- reaction Ir(CH2CHCHCH2)Cp(g) → Ir(s) + 25/4 C(s) + 11/4 CH4(g): optB88-vdW//rev-vdW-DF2 (remark: this method missed its lab check, putting depositions too far uphill) electronic energy of reaction -5.38 eV, reaction Gibbs energy at 200 °C with all gaseous species at partial pressures of 1 bar -6.36 eV, reaction Gibbs energy at 300 °C with all gaseous species at partial pressures of 1 bar -6.55 eV, reaction Gibbs energy at 400 °C with all gaseous species at partial pressures of 1 bar -6.72 eV